| Compound | Case | Functional | Remark | ¹¹⁵In quadrupole coupling C_Q (eQV_zz/h) [MHz] |
|---|---|---|---|---|
| amorphous InGaZnO4 of low density (5.24 g/cm³) | In atom (bonded to 5 O at 2.06 to 2.27 Å) (the lower in coupling of 2 such), defect-free, quenched sample 5 | LAK on r2SCAN geometries | such values missed their lab check, which had only other elements; a learned potential made the glass | 104 |